According to r2SCAN, ScNi2Al (space group P63/mmc) has a plasma frequency of 3.96 eV, a rms Fermi velocity of 3.31 ×10⁵ m/s, a resistivity times mean free path of 11.1 ×10⁻¹⁶ Ω m², a lowest plasma frequency of 3.26 eV, a highest plasma frequency of 5.07 eV and a resistivity times mean free path along best axis of 7.52 ×10⁻¹⁶ Ω m².